DFT results

HSE06 run on Rb2LiRhBr6 in P-3m1 finished: theoretical E_g (direct) = 3.104 eV
HSE06 run on BeAg2SnS4 in I-42m, (100) surface, d_slab = 13.1 Å finished: theoretical E_g (direct) = 1.772 eV
N12 run on Cd3Zn2S3Te2 in I-4m2, (100) surface, d_slab = 4.2 Å finished: theoretical E_g (direct) = 1.672 eV
HSE06 run on Pb3CdSeTe3 in Cm, (010) surface, d_slab = 6.6 Å finished: theoretical E_g (direct) = 1.063 eV
SG4 run on InGa4As3Sb2 in R3m, (11-20) surface, d_slab = 8.4 Å finished: theoretical E_g (direct) = 0.999 eV
PBEsol run on LaRu2AlO6 in Pmn2_1, (110) surface, d_slab = 8.9 Å (remark: doubtful: the gap is so narrow that the bands may be crossed or inverted) finished: theoretical E_g (direct) = 0.092 eV
HSE06 run on Cs2Se in Fdd2, (010) surface, d_slab = 9.6 Å finished: theoretical E_g (direct) = 2.535 eV
MS2 run on Nb2Sn3S6Se4 in Cm, nanosheet, 1-layer-thick film (remark: doubtful: the gap is so narrow that the bands may be crossed or inverted) finished: theoretical E_g (direct) = 0.364 eV
SG4 run on CaPb4S5 in Immm finished: theoretical E_g (direct) = 0.750 eV
HSE06 run on Sr2SiO4 in Fddd, (010) surface, d_slab = 5.1 Å finished: theoretical E_g (direct) = 4.091 eV
HSE06 run on YMoN3 in Pmc2_1, (110) surface, d_slab = 12.1 Å finished: theoretical E_g (direct) = 2.312 eV
optB88-vdW run on ZrPt2Se5Te in Cm, sheet, 2 layers finished: theoretical E_g (direct) = 0.704 eV
HSE06 run on Pb3Zn2S2Te3 in Cm finished: theoretical E_g (direct) = 1.510 eV
HSE06 run on Tl2Pd3Se4 in Fmmm finished: theoretical E_g (direct) = 1.047 eV
HSE12+SOC run on CsHgBiF6 in P312, (11-20) surface, d_slab = 12.5 Å finished: theoretical E_g (direct) = 5.463 eV
sX-LDA run on BaSbO2Cl in Cmcm finished: theoretical E_g (direct) = 3.535 eV
HISS run on LiSb3O4Cl2 in Amm2, (110) surface, d_slab = 5.6 Å (remark: doubtful: the cell's symmetry or starting geometry may have kept it from a lower structure) finished: theoretical E_g (direct) = 3.549 eV
MS2 run on Hf4ZrSe10 in C2/m finished: theoretical E_g (direct) = 0.956 eV
HSE06 run on MgCd5Te6 in Cm, (010) surface, d_slab = 20.6 Å finished: theoretical E_g (direct) = 2.053 eV
GLLB-SC run on ZnPS3 in P-1 finished: theoretical E_g (direct) = 4.768 eV
HSE06 run on SrHN in Cmcm, (100) surface, d_slab = 12.9 Å finished: theoretical E_g (direct) = 1.692 eV
HSE06 run on Sr2AsCl in R-3m finished: theoretical E_g (direct) = 2.050 eV
LDA run on Ga2SeS in R3m, nanosheet, 4L finished: theoretical E_g (direct) = 1.165 eV
r²SCAN+rVV10 run on KNCO in R3m, (11-20) surface, d_slab = 12.5 Å finished: theoretical E_g (direct) = 4.846 eV